DFT results

| Compound | Space group | Case | Theory | Isomer shift against Ir metal (Ir) [mm/s] |
|---|---|---|---|---|
| IrZn₁₅ | P6̄m2, hexagonal | 193Ir Mössbauer effect | DFT (r2SCAN) | -1.07 |